First-principles data

Crystal & Space group & System & Method & Remark & Surface energy [J/m2] \\
\hline
B2 AlNi (110) & Pm3̄m & 10.2 Å film & GGA-PBEsol & doubtful: it includes the strain energy of another functional's geometry & 1.83 \\
Ga₂In₂PAs₃ (010) & Cm & 8.2 Å film & PET-MAD-S 1.6 (machine-learned potential) & - & 0.56 \\
Cu₃AgPt (112̄0) & R3m & 6.8 Å film & GGA-PBE & - & 1.38 \\
Ga₂RhRu (110) & Fm3̄m & 10.6 Å film & GGA-PBE & doubtful: it includes the strain energy of another functional's geometry & 1.53 \\